## ZrCo3B2 (space group P6/mmm, hexagonal), r2SCAN-relaxed structure
HSE06 + Boltzmann transport with a constant mean free path results
remark: not checked against measurements; the lattice has imaginary phonons at 295 K in one or more functionals
Δρ⊥/ρ0 (orbital, averaged over three axes, Bλ = 100 T·nm): 2.0 %
Δρ⊥/ρ0 (orbital, averaged over three axes, Bλ = 1000 T·nm): 41 %
longitudinal orbital magnetoresistance Δρ/ρ at Bℓ = 100 T nm, averaged over three axes: 1.3 %
longitudinal orbital magnetoresistance Δρ/ρ at Bℓ = 1000 T nm, averaged over three axes: 20 %

## gaseous SnH2Cl2, name: dichlorodihydridotin
ωB97M-V without VV10//ωB97X-D3(BJ) results
remark: not checked against measurements
mean static electronic polarizability volume α′: 9.98 Å³

## yttrium-doped TiO2 anatase (2 Y in place of titanium and 1 vacant oxygen site in 16 formula units), lowest-energy configuration found, zero stress, space group P1
r2SCAN+rVV10 results
remark: not checked against measurements; the anatase cell is probably only metastable
mean bond distance around Y: 2.207 Å
ECN of Y: 5.7
mean bond distance around Ti: 1.934 Å
ECN of Ti: 5.6

## Si–O hydrolysis (cluster: Si(OSiH3)2(OH)-OSiH3, model for: SiO2, reagent and solvent: water), pure water, 3 explicit water molecules added, via the associative pathway
DLPNO-CCSD(T)/CBS//B3LYP-D4 plus ωB97M-V/SMD solvation results
remark: this method missed its lab check; the change with temperature is unreliable
decadic logarithm of the Eyring–Polanyi rate per bond in s⁻¹ at 80 °C in neat water: -2.7
decadic logarithm of the Eyring–Polanyi rate per bond in s⁻¹ at 160 °C in neat water: -1.7

## first transition state in the aqueous cleavage of the Y-O bond of Y(OH)2(H2O)-OSi(OH)3 (a cluster model of a silicate of Y) by H3PO4, 3 further explicit waters, etchant at 1 mol/L, a path on which the metal first binds the new group; at this point: Y-O forms
ωB97M-V/SMD//B3LYP-D4 results
WBI(Y–O_leaving): 0.67
IAO partial charge of the central Y: 1.56 e
leaving O atom charge (IAO): -1.00 e
Wiberg bond order of the Y–O bond being formed: 0.09

## gas-phase ion-pair dissociation e⁻ + POF → PO⁺ + F⁻ + e⁻
B2GP-PLYP-D3(BJ)//ωB97X-D3(BJ) results
remark: not checked against measurements
thermochemical onset at 0 K: 10.54 eV

## MgCp2 adsorbed on Si(100)-(2×1), with one Cl on each dimer atom, not dissociated, surface concentration 0.85E14 cm-2
ωB97M-V//r2SCAN+rVV10 results
remark: not checked against measurements
adsorption energy, defined as E(adsorbate/surface) − E(surface) − E(free adsorbate): -0.55 eV

## the aqueous cleavage of the Si-N bond of Si(NH2)3-N(CH3)2 (a cluster model of SiCN) by H3PO4, 3 further explicit waters, etchant at 1 mol/L, associative path
ωB97M-V/SMD//B3LYP-D4 results
remark: this method missed its lab check
electronic energy of the reactant complex relative to the isolated reactants: -115.3 kJ/mol
electronic energy ΔE of transition state 1 (hydrogen transfer and Si–O bond formation) referenced to the free reactants: -89.4 kJ/mol
adduct-intermediate electronic energy measured from the reactants at infinite separation: -186.3 kJ/mol
electronic energy of TS2 (Si-N bond cleavage) relative to the separated reactants: -127.4 kJ/mol
electronic energy of the post-reactive complex measured from the reactants at infinite separation: -182.1 kJ/mol